Calculated properties

tetragonal KNaMg2Bi2 (P4mm) | PBEsol | energy of formation -0.45 eV per atom
NbRhIr2 (P4/mmm) | SevenNet-l3i5 (machine-learned potential) | energy of formation -0.55 eV per atom
hexagonal TiBC (P63/mmc) | HSE06 (remark: doubtful: it includes the strain energy of another functional's geometry) | energy of formation -0.56 eV per atom
trigonal Na3HF2 (P-3m1) | PBEsol | energy of formation -1.88 eV per atom
rhombohedral Nb2GaAl3 (R-3m) | PBEsol | energy of formation -0.27 eV per atom
tetragonal CuIn3Sb2Te2 (P-4m2) | PET-OMAD-S (machine-learned potential) | energy of formation -0.14 eV per atom
trigonal MgPt3Ag2 (P-3m1) | MS0 | energy of formation -0.16 eV per atom
monoclinic KTlS (P21/m) | PBEsol | energy of formation -0.73 eV per atom
trigonal NbW3CN3 (P3m1) | PBEsol | energy of formation -0.48 eV per atom
Nb2GeC MAX phase | MS0 (remark: doubtful: it includes the strain energy of another functional's geometry) | energy of formation -0.55 eV per atom
orthorhombic SrAlGaPo4 (I222) | TM | energy of formation -0.55 eV per atom
orthorhombic BaLaAgS3 (Cmcm) | r²SCAN | energy of formation -1.96 eV per atom